DFT results

Q: What does HSE06 give for La2ZrS5 [#62] (temperature: 300)?
A: The c-axis lattice thermal conductivity at 300 K from the Boltzmann transport equation with HSE06 is 2.21 W m⁻¹ K⁻¹.

Q: What does HSE06 give for wolframite-type gallium tantalate (temperature: 300)?
A: The c-axis lattice thermal conductivity at 300 K from the Boltzmann transport equation with HSE06 is 11.12 W m⁻¹ K⁻¹.

Task: estimate the HSE06+D3 result for SiTe [Cmc21] (temperature: 300).
Answer: c-axis lattice thermal conductivity at 300 K from the Boltzmann transport equation with HSE06 13.67 W m⁻¹ K⁻¹

Q: What does HSE06 give for In5As3S3 [#25] (temperature: 300)?
A: The c-axis lattice thermal conductivity at 300 K from the Boltzmann transport equation with HSE06 is 5.78 W m⁻¹ K⁻¹.

Task: estimate the HSE06 result for In2Te2Se [#9] (temperature: 300).
Answer: c-axis lattice thermal conductivity at 300 K from the Boltzmann transport equation with HSE06 2.20 W m⁻¹ K⁻¹

Task: estimate the HSE06 result for CaY4Si3O13 [P63] (temperature: 300).
Answer: c-axis lattice thermal conductivity at 300 K from the Boltzmann transport equation with HSE06 1.79 W m⁻¹ K⁻¹

Q: What does HSE06 give for ordered Cd0.8Zn0.2Te [#82] (temperature: 300)?
A: The c-axis lattice thermal conductivity at 300 K from the Boltzmann transport equation with HSE06 is 4.94 W m⁻¹ K⁻¹.

Task: estimate the HSE06+D3 result for zinc indium selenide (ZnIn2Se4) [#164] (temperature: 300).
Answer: c-axis lattice thermal conductivity at 300 K from the Boltzmann transport equation with HSE06 0.96 W m⁻¹ K⁻¹